Calculated properties

With optB88-vdW, we obtain for the potassium silver fluoride K3Ag5F8 (space group #38) (remark: doubtful: it includes the strain energy of another functional's geometry) an E_mix (ref. AgF and KF, both P63/mmc) of 18.94 meV atom⁻¹.